compound & case & functional & remark & result \\
\hline
bare Cu(111) & reaction Mo(MeCp)(CO)2(NO) → O* + C8H7MoNO2* (Mo(MeCp)(CO)2(NO) = dicarbonyl(methylcyclopentadienyl)(nitrosyl)molybdenum), 0.88 nm² cell, gas at 10 Pa & transition-state theory on rev-vdW-DF2//r²SCAN+rVV10 & this method missed its lab check on sticking probabilities; with estimated vibrations & Arrhenius activation energy for reaction from the adsorbed state (250 °C) 0.81 eV; common logarithm of the forward reaction rate coefficient (per second, from the adsorbed state) at 250 °C 4.6; lg(k$_{rev}$/s⁻¹), T = 250 °C -3.2; decadic logarithm of the reaction probability per incident molecule at 250 °C -7.1 \\
a-HfO$_{2}$ with a surface OH coverage of 6.7 per nm² & reaction OH* + aniline → NHPh* + H2O, 1.19 nm² cell, gas at 10 Pa & transition-state theory on HSE06-D3(BJ)//r²SCAN+rVV10 & r2SCAN+rVV10 missed its lab check on sticking probabilities; one patch of a glass that a learned potential made & Arrhenius activation energy for reaction from the adsorbed state (250 °C) 0.96 eV; common logarithm of the forward reaction rate coefficient (per second, from the adsorbed state) at 250 °C 4.0; lg(k$_{rev}$/s⁻¹), T = 250 °C 12.9; decadic logarithm of the reaction probability per incident molecule at 250 °C -2.2 \\
TiN (100), bare & reaction EtOH → C2H5O* + H* (by C-H scission, on the surface's metal atoms; EtOH = ethanol), 1.16 nm² cell, gas at 10 Pa & transition-state theory on rev-vdW-DF2//r²SCAN+rVV10 & this method missed its lab check on sticking probabilities; with estimated vibrations & Arrhenius activation energy for reaction from the adsorbed state (250 °C) 1.64 eV; common logarithm of the forward reaction rate coefficient (per second, from the adsorbed state) at 250 °C -3.2; lg(k$_{rev}$/s⁻¹), T = 250 °C 3.4; decadic logarithm of the reaction probability per incident molecule at 250 °C -13.4 \\
a-Al$_{2}$O$_{3}$ with a surface OH coverage of 7.2 per nm² & reaction [C6H6N]* + MoOF4 → F* + [C6H6N]MoOF3 at a full inhibitor layer of aniline (bound by aniline + OH* → C6H6N* + H2O; 4.5 per nm²), less one molecule per cell,, 1.11 nm² cell, gas at 10 Pa & transition-state theory on optB88-vdW//r²SCAN+rVV10 & not checked against measurements; from a constrained structure, not a true saddle; one patch of a glass that a learned potential made; the slab has a lower form; with estimated vibrations & Arrhenius activation energy for reaction from the adsorbed state (400 °C) 0.92 eV; common logarithm of the forward reaction rate coefficient (per second, from the adsorbed state) at 400 °C 6.4; decadic logarithm of the reaction probability per incident molecule at 400 °C -3.2 \\
clean (110) facet of W & reaction [C4H10O3Si]H* + MoCl5 → [C4H10O3Si]MoCl4* + HCl at a full inhibitor layer of butyltrihydroxysilane (bound by Si(nBu)(OH)3 → SiC4H11O3* + ½ H2; 5.4 per nm²), less one molecule per cell,, 1.48 nm² cell, gas at 10 Pa & transition-state theory on r²SCAN+rVV10 & not checked against measurements; an unconfirmed saddle; each molecule is taken to wait as the bound ion; the adsorbed precursor is ionized, so this holds only at about one per cell; the reference layer relaxed to a lower form; with estimated vibrations & Arrhenius activation energy for reaction from the adsorbed state (400 °C) 1.01 eV; log10 A (s⁻¹), reaction from the adsorbed state, 400 °C 11.4; common logarithm of the forward reaction rate coefficient (per second, from the adsorbed state) at 400 °C 3.8 \\
a-Si$_{3}$N$_{4}$ slab terminated by NH$_{2}$ (4.3 nm⁻²) and NH (4.3 nm⁻²) & reaction RuCpEt(CO)2 → RuC9H10O2* (in which the surface's Si-N bond parts; RuCpEt(CO)2 = dicarbonyl(cyclopentadienyl)(ethyl)ruthenium) at a full inhibitor layer of acetic acid (bound by AcOH + NH2* → C2H3O2* + NH3; 4.3 per nm²), 1.16 nm² cell, gas at 10 Pa & transition-state theory on ωB97M-V//r²SCAN+rVV10 & not checked against measurements; its edge-sharing tetrahedra may be unusually reactive; one patch of a glass that a learned potential made; the slab has a lower form; with estimated vibrations & Arrhenius activation energy for reaction from the adsorbed state (250 °C) 1.81 eV; common logarithm of the forward reaction rate coefficient (per second, from the adsorbed state) at 250 °C -7.1; lg(k$_{rev}$/s⁻¹), T = 250 °C -0.7; log10 of forward reaction events per site per second at 250 °C, disregarding the reverse reaction -13.0 \\
dried amorphous SiO2, with strained, exposed Si and 1.4 free OH per nm² & reaction BCl3 → BCl2* + Cl*, 1.45 nm² cell, gas at 10 Pa & transition-state theory on HSE06-D3(BJ)//r²SCAN+rVV10 & r2SCAN+rVV10 missed its lab check on sticking probabilities; one patch of a glass that a learned potential made; the slab has a lower form & Arrhenius activation energy for reaction from the adsorbed state (250 °C) 0.36 eV; common logarithm of the forward reaction rate coefficient (per second, from the adsorbed state) at 250 °C 9.6; lg(k$_{rev}$/s⁻¹), T = 250 °C -3.8; log10 of forward reaction events per site per second at 250 °C, disregarding the reverse reaction 2.4 \\
bare Ru(0001) & reaction Ru(dmpd)2 → C14H21Ru* + H* (by C-H scission; Ru(dmpd)2 = bis(2,4-dimethylpentadienyl)ruthenium) at a full inhibitor layer of aniline (bound by aniline → C6H6N* + ½ H2; 1.9 per nm²), 1.57 nm² cell, gas at 10 Pa & transition-state theory on optB88-vdW//r²SCAN+rVV10 & not checked against measurements; with estimated vibrations & Arrhenius activation energy for reaction from the adsorbed state (250 °C) 0.94 eV; common logarithm of the forward reaction rate coefficient (per second, from the adsorbed state) at 250 °C 3.3; lg(k$_{rev}$/s⁻¹), T = 250 °C 5.0; decadic logarithm of the reaction probability per incident molecule at 250 °C -5.4 \\